r2SCAN run on tetragonal NaCaSb (P4/nmm) finished: density = 3.49 g/cm³, cohesive energy = 2.85 eV/atom
r²SCAN, of the electrons alone, at long wavelengths run on orthorhombic InZrTaN4 (Ima2) finished: refractive index = 2.913, birefringence = 0.093
r²SCAN+rVV10 run on cubic LuMgRh2 (Fm-3m) finished: net magnetic moment = 0.0 μB/atom
r2SCAN run on YTh2Sb2Te (P3m1) finished: share of sunlight that a flat surface absorbs = 54 %, plasmonic quality −ε1/ε2 at 800 nm = 0.08, reflectance at 800 nm = 32 %, transmittance of daylight through a film 10 nm thick = 54 %
a learned potential, at 300 K with vibrations, on a structure that the potential relaxed and DFT didn't run on PrMgCu2 (P63/mmc) finished: volume at 300 K with vibrations by a learned potential = 19.89 Å³ per atom
r²SCAN+rVV10 run on rhombohedral TlLaTe2 (R-3m) finished: formation energy = -1.3 eV/atom
HSE06+D3 run on monoclinic CuGe2P3 (Cc) finished: net magnetic moment = 0.0 μB/atom
r2SCAN run on K3Cu3P2 (R-3m) finished: hole mass in the heaviest direction = 3.89 mₑ, density-of-states mass of the holes = 2.49 mₑ, holes' distance to the next band at their edge = 0.00 eV, holes' least distance to the next band, among the states near their edge = 0.00 eV